Simulation summary

[r2SCAN+rVV10, averaged at 300 K] KInTe2 (I4/mcm, tetragonal): mean hole effective mass m_h* = 0.69 m₀
[r2SCAN, without spin-orbit coupling, averaged at 300 K, over all directions] K3Se2S (P-62m, hexagonal): mean hole effective mass m_h* = 1.95 m₀
[a calculation of effective masses (r2SCAN on HSE06's structure, without spin-orbit coupling)] chalcopyrite BeSiAs2 (I-42d): mean hole effective mass m_h* = 0.36 m₀, effective hole mass m_h* along the direction of smallest mass = 0.35 m₀, maximum eigenvalue of the hole effective-mass tensor = 0.36 m₀, m*_DOS,h = 1.11 m₀, separation ΔE between the top valence band and the next lower band at the hole band edge = 0.01 eV, closest approach in energy of the top valence band to the next lower band around the VBM = 0.00 eV
[r2SCAN+rVV10, averaged at 300 K] Li2HgSnTe4 (I-42m, tetragonal): mean hole effective mass m_h* = 0.60 m₀